tetragonal Mo-Pt compound MoPt7 (I4/mmm), neutral Pt vacancy (next to 12 Pt), 40-atom simulation cell, Pt-rich chemical potentials
functional: optB88-vdW
remark: doubtful: it includes the strain energy of another functional's geometry
energy of formation: 1.1 eV

tetragonal Sc-Au-Zn compound ScAu4Zn3 (P4/mmm), neutral Zn vacancy (site 2 of 3), relative to the pure elements, supercell of 32 atoms
functional: PBEsol
energy of formation: 1.1 eV

rhombohedral ordered MoSe1.5Te0.5 (R3m), neutral Te vacancy, relative to the pure elements, supercell of 24 atoms
functional: MACE-MPA-0 (machine-learned potential)
remark: doubtful: it includes the strain energy of another functional's geometry
energy of formation: 1.5 eV

La2Y3LuO9 (P3m1), neutral H interstitial, 45-atom cell, from the pure elements
functional: r²SCAN
energy of formation: 2.2 eV

monoclinic tantalum indium selenide Ta3In2Se6 (C2), neutral In-on-Ta antisite (site 2 of 2), relative to the pure elements, supercell of 33 atoms
functional: PET-OMat-S (machine-learned potential)
energy of formation: 2.7 eV

rhombohedral indium gallium aluminum antimonide In4GaAl3Sb8 (R3m), neutral Ga-on-In antisite (site 1 of 2), relative to the pure elements, supercell of 32 atoms
functional: HSE06
remark: doubtful: it includes the strain energy of another functional's geometry
energy of formation: 0.0 eV

monoclinic PbNa2GeSe4 (Cm), neutral Na vacancy, relative to the pure elements, supercell of 32 atoms
functional: HSE06
remark: doubtful: it includes the strain energy of another functional's geometry
energy of formation: 3.0 eV

TaTe3 (P21/m), neutral Te vacancy (site 5 of 6), 32-atom cell, Ta-rich
functional: N12
remark: doubtful: it includes the strain energy of another functional's geometry
energy of formation: 2.2 eV

orthorhombic titanium platinum silicide TiPtSi (Pnma), neutral interstitial C, relative to the pure elements, supercell of 24 atoms
functional: optB88-vdW
remark: doubtful: it includes the strain energy of another functional's geometry
energy of formation: 2.2 eV

ZrPd6Zn (P4/mmm), neutral Pd-on-Zn antisite, 32-atom cell, from the pure elements
functional: r²SCAN+rVV10
energy of formation: 1.3 eV

orthorhombic La5Si3O (Fmmm), neutral La vacancy (17-fold site), relative to the pure elements, supercell of 36 atoms
functional: PET-MAD-S 1.6 (machine-learned potential)
energy of formation: 2.2 eV

CuGeO3, neutral O vacancy (site 2 of 3) in a sheet, 30-atom cell, from the pure elements
functional: HSE06
remark: not the ground state; doubtful: it includes the strain energy of another functional's geometry
energy of formation: 3.7 eV

hexagonal La-Y-Ni-Ga compound LaYNi4Ga2 (P-6m2), neutral native Ga interstitial, relative to the pure elements, supercell of 32 atoms
functional: SevenNet-l3i5 (machine-learned potential)
energy of formation: -0.1 eV

monoclinic Sn3GeSi2 (Cm), neutral Sn-on-Ge antisite, relative to the pure elements, supercell of 36 atoms
functional: HSE06
remark: doubtful: it includes the strain energy of another functional's geometry
energy of formation: 0.0 eV

tetragonal Ti-Mn-Pt compound TiMn2Pt (P4/mmm), neutral interstitial H, relative to the pure elements, supercell of 32 atoms
functional: r²SCAN
energy of formation: -0.1 eV

Si5Ge3Sn2 (Imm2), neutral Si-on-Ge antisite (site 3 of 3), 30-atom cell, from the pure elements
functional: HSE06
remark: doubtful: it includes the strain energy of another functional's geometry
energy of formation: 0.1 eV

Hf2WIrO8 (Cmm2), neutral W-on-Hf antisite (site 1 of 2), 24-atom cell, from the pure elements
functional: HSE06
remark: doubtful: it includes the strain energy of another functional's geometry
energy of formation: 6.4 eV

tetragonal Mg-La-Ag compound Mg5LaAg4 (P4/mmm), neutral Ag vacancy (site 2 of 2), relative to the pure elements, supercell of 40 atoms
functional: MACE-MPA-0 (machine-learned potential)
energy of formation: 0.8 eV

Sr6NbO8 (Fm-3m), neutral O vacancy (5-fold site), 30-atom cell, from the pure elements
functional: r²SCAN
energy of formation: 6.5 eV

trigonal Ni-Au-Ag-In compound Ni6AuAg3In2 (P3m1), neutral In vacancy (13-fold site), relative to the pure elements, supercell of 36 atoms
functional: HSE06
remark: doubtful: it includes the strain energy of another functional's geometry
energy of formation: 2.3 eV

hexagonal Zn2Sr2Sb2O (P63/mmc), neutral Sr vacancy (3-fold site), relative to the pure elements, supercell of 42 atoms
functional: PET-OMat-S (machine-learned potential)
energy of formation: 4.0 eV

trigonal Mo2Ti2S5Se3 (P3m1), neutral Mo vacancy (next to 3 S and 3 Se), relative to the pure elements, supercell of 36 atoms
functional: MACE-MPA-0 (machine-learned potential)
remark: doubtful: it includes the strain energy of another functional's geometry
energy of formation: 4.4 eV

hexagonal nickel germanide Ni5Ge3 (P63/mcm), neutral Ni vacancy (5-fold site), 32-atom simulation cell, Ni-rich chemical potentials
functional: PBEsol
energy of formation: 0.4 eV

trigonal Ga-Al compound GaAl5 (P-3m1), neutral Ga-on-Al antisite (site 1 of 3), 24-atom simulation cell, Ga-rich chemical potentials
functional: TM
remark: doubtful: it includes the strain energy of another functional's geometry
energy of formation: 0.0 eV

rhombohedral HfSn2SiO6 (R3), neutral native Sn interstitial, relative to the pure elements, supercell of 40 atoms
functional: MACE-MPA-0 (machine-learned potential)
remark: doubtful: it includes the strain energy of another functional's geometry
energy of formation: 1.6 eV

monoclinic titanium palladium antimonide Ti10PdSb5 (C2), neutral Pd-on-Ti antisite (6-fold site), relative to the pure elements, supercell of 32 atoms
functional: PET-MAD-S 1.6 (machine-learned potential)
energy of formation: 0.4 eV

Sr4AuN2I (R-3m), neutral Sr vacancy (site 2 of 2), 32-atom cell, from the pure elements
functional: PET-OMat-S (machine-learned potential)
energy of formation: 3.8 eV

Mg14CrGa (P-6m2), neutral Mg vacancy (next to 12 Mg), 32-atom cell, from the pure elements
functional: MACE-MPA-0 (machine-learned potential)
energy of formation: 0.7 eV

cubic Pd3Sb2S2 (I213), neutral Sb-on-S antisite, relative to the pure elements, supercell of 28 atoms
functional: PET-OMAD-S (machine-learned potential)
energy of formation: 0.5 eV

orthorhombic Sr-Cu compound SrCu (Pnma), neutral Sr vacancy (site 2 of 2), 32-atom simulation cell, Sr-rich chemical potentials
functional: PBEsol
energy of formation: 2.0 eV

Pb2CdSeTe2 (P-3m1), neutral Te-on-Pb antisite, 24-atom cell, from the pure elements
functional: PBEsol
energy of formation: 1.3 eV

tetragonal silver iron iodide AgFeI4 (I-4), neutral Fe vacancy, relative to the pure elements, supercell of 30 atoms
functional: SCAN+rVV10
remark: not the ground state; doubtful: it includes the strain energy of another functional's geometry
energy of formation: 3.0 eV